DFT results

F-terminated amorphous HfO2 (6.7 F nm⁻²), reaction HfCl4 → HfCl3* + Cl*, 1.19 nm² cell; r2SCAN+rVV10 (remark: this method missed its lab check on barriers; a lower path may exist; an unconfirmed saddle; includes a rearrangement of the surface; one patch of a glass that a learned potential made; the saddle may be that of another motion; the slab has a lower form); ΔE‡ (from the adsorbed state) 0.52 eV
TiN(111), with a full layer of O in the places of the next N, and H on one O in three, carrying the product of O-H* + MoF6 → O-MoF5* + HF, H2 adsorbed, 0.93 nm² cell; RPBE//r2SCAN+rVV10 (remark: not checked against measurements); molecular adsorption energy (negative if bound) -0.01 eV